Compound  Functional  Remark  Result
cubic LaCd (100)/cubic SrO (100) interface  r2SCAN+rVV10  this method failed a lab check: work of separation  work of interfacial separation 0.845 J m⁻²
P-6m2 WN(10-10) on Fm-3m MgO(100)  r2SCAN+rVV10  this method failed a lab check: work of separation  work of interfacial separation 1.87 J m⁻²
orthorhombic V3B4 (001)/hexagonal NbN (10-12) interface, fit 2  r2SCAN+rVV10  -  work of interfacial separation 5.26 J m⁻²; closest atomic contact across the interface 2.32 Å; work function difference (V3B4 minus NbN) 0.172 eV
cubic BaSe (100)/hexagonal CdS (10-10) interface  r2SCAN+rVV10  -  work of interfacial separation 0.528 J m⁻²; closest atomic contact across the interface 2.65 Å; interface dipole potential -1.44 eV
cubic Li2S (110)/monoclinic Ga2Se3 (010) interface  r2SCAN+rVV10  -  work of interfacial separation 1.02 J m⁻²; closest atomic contact across the interface 2.31 Å; interface dipole potential -0.751 eV
Fm-3m RbF(100) on Cmc21 Sr2Nb2O7(010)  r2SCAN+rVV10  -  work of interfacial separation 0.600 J m⁻²; closest atomic contact across the interface 2.51 Å; interface dipole potential -2.26 eV
Fm-3m Co(111) on R-3m B(10-11)  r2SCAN+rVV10  this method failed a lab check: work of separation  work of interfacial separation 4.42 J m⁻²
orthorhombic Bi2GeO5 (100)/monoclinic As2Te3 (001) interface  r2SCAN+rVV10  -  work of interfacial separation 0.382 J m⁻²; closest atomic contact across the interface 2.57 Å; interface dipole potential 0.227 eV
Im-3m Mo(110) on P42/mnm MgF2(100), fit 2  r2SCAN+rVV10  this method failed a lab check: work of separation  work of interfacial separation 0.668 J m⁻²
fcc Au (111)/rhombohedral NaInS2 (10-14) interface  r2SCAN+rVV10  this method failed a lab check: work of separation  work of interfacial separation 0.695 J m⁻²
Pm-3m Sr3BiN(110) on Pnma Sr3GeO(100)  r2SCAN+rVV10  -  work of interfacial separation 1.65 J m⁻²; closest atomic contact across the interface 2.53 Å; interface dipole potential -0.419 eV
cubic MgAu (110)/hexagonal AlN (10-10) interface  r2SCAN+rVV10  this method failed a lab check: work of separation  work of interfacial separation 1.57 J m⁻²
trigonal SnS2 (0001)/orthorhombic Ag2GeS3 (100) interface  r2SCAN+rVV10  -  work of interfacial separation 0.249 J m⁻²; closest atomic contact across the interface 3.30 Å; interface dipole potential -0.128 eV
fcc Cu (110)/cubic ScNiSb (110) interface  r2SCAN+rVV10  this method failed a lab check: work of separation  work of interfacial separation 2.67 J m⁻²
hexagonal NbSe2 (0001)/fcc Cu (111) interface  r2SCAN+rVV10  -  work of interfacial separation 1.51 J m⁻²; closest atomic contact across the interface 2.36 Å; work function difference (NbSe2 minus Cu) 0.831 eV
cubic RbCl (100)/orthorhombic Rb2ZnCl4 (001) interface  r2SCAN+rVV10  -  work of interfacial separation 0.218 J m⁻²; closest atomic contact across the interface 3.17 Å; interface dipole potential -0.0757 eV